Simulation summary

1. tetragonal La1 Mg4 Ni2 (space group P4<sub>2</sub>/mnm): r2SCAN minimum Mg–Ni interatomic distance 2.68 Å, minimum La–Ni interatomic distance 2.84 Å